{"compound": "hexagonal ScSb", "space_group": "P6₃/mmc, No. 194", "method": "HSE06", "remark": "doubtful", "electronic density of states near the Fermi level (within about 0.4 eV) [states/eV per atom]": 0.112}
{"compound": "tetragonal FeCuSe₂", "space_group": "P4̄2m, No. 111", "system": "neutral Ar interstitial (Arᵢ), 32-atom supercell", "method": "PBEsol", "maximum change in position of a host atom [Å]": 2.336}
{"compound": "trigonal In₂Rh₃Mg", "space_group": "P3̄m1, No. 164", "method": "HSE06", "calculated E_gap [eV]": 0.00}
{"compound": "orthorhombic FeNaK₂O₃", "space_group": "Cmme, No. 67", "system": "S substitutional on O (S_{O}) (next to 1 Fe), sublattice concentration 1/12", "method": "DD-r2SCANH", "calculated width of the largest electronic gap close to EF [eV]": 4.853, "calculated occupied-unoccupied gap [eV]": 4.853, "total magnetization of the cell [μB]": 0.000, "maximum local spin moment [μB]": 3.954}
{"compound": "orthorhombic PbSn₆GeSi₄", "space_group": "C222, No. 21", "method": "GFN1-xTB (tight binding)", "highest Γ-point phonon frequency of the simulation cell [cm-1]": 345.7}
{"compound": "triclinic Ag₃Br₂Cl₂(110) surface", "space_group": "P1̄, No. 2", "system": "9.2 Å thick", "method": "PBEsol", "surface energy [J/m^2]": 0.18}
{"compound": "orthorhombic SnPd₇P₂(110) surface", "space_group": "Fmmm, No. 69", "system": "5.9 Å thick", "method": "PBEsol", "work function [eV]": 4.62}
{"compound": "tetragonal IrMnBaAs₂", "space_group": "I4̄m2, No. 119", "system": "neutral Mn antisite on the Ir site (Mn_{Ir}), 25-atom supercell", "method": "r2SCAN", "remark": "not the ground state", "electronic density of states near the Fermi level (within about 0.4 eV) [states/eV per atom]": 0.489, "spin polarization ratio near the Fermi energy [%]": 27.90, "total magnetization of the cell [μB]": 19.43, "maximum local spin moment [μB]": 3.918}
{"compound": "rhombohedral ordered Hf₀.₇₅Zr₂.₂₅O", "space_group": "R32, No. 155", "system": "neutral O vacancy (V_{O}) (next to 3 Hf and 3 Zr), 32-atom supercell", "method": "r2SCAN", "electronic density of states near the Fermi level (within about 0.4 eV) [states/eV per atom]": 0.574}
{"compound": "CaZnO2", "space_group": "Pnma", "method": "PBEsol", "Debye temperature from elastic constants [K]": 518.4}
{"compound": "Ca5Au2", "space_group": "P-1", "system": "Sr substituting for Ca (3-fold site), 1 in 20", "method": "r2SCAN", "a-axis lattice constant [Å]": 6.940, "unit-cell parameter b [Å]": 7.748, "lattice parameter c [Å]": 9.105, "average bond length at the dopant site (3 nearest neighbors) [Å]": 3.222, "relative change in volume per atom [%]": 1.071}
{"compound": "tetragonal Sn₂Pd₄La(100) surface", "space_group": "P4₂/mnm, No. 136", "system": "8.0 Å thick", "method": "PBEsol", "average distance from each atom to its closest neighbor [Å]": 2.692, "height difference between the highest and lowest nuclei in the film [Å]": 6.300, "minimum atomic pair distance r_min [Å]": 2.627}